DFT results

Task: estimate the HSE06 result for the vacancy–Ga complex (V_O–Ga_Zn) in zinc oxide (μ_tot(q = +3) = 0 μB, μ_tot(q = +2) = 1 μB, q = +3 in a metastable atomic configuration) (remark: one charge is never the lowest (negative U); the pair isn't bound at some charges; such barriers missed their lab check, and real ones can be far lower).
Answer: classical capture barrier from the configuration-coordinate curves (hole capture at charge +2) 0.00 eV